crystal  space group  case  method  calculated band gap [eV]
Ru2LaSi2N  I4/mmm, no. 139  -  HSE06  0.0
B7NAs6  R3, no. 146  -  HISS  2.6
NiPd2CoFe2  P4mm, no. 99  -  PBEsol+SOC  0.0
Bi4MgO8  P-1, no. 2  +2% biaxial strain in the (001) plane, other dimensions held  evGW0@r2SCAN  2.2
MgAu2Hf  P4/mmm, no. 123  -  r2SCAN+SOC  0.0
WTaSe3Te  P3m1, no. 156  -  r2SCAN+D3(BJ)+SOC  0.0
Ag3Ca2  Immm, no. 71  -  HSE12s  0.0
Zn6S5Se  P3m1, no. 156  -  OFR2  1.8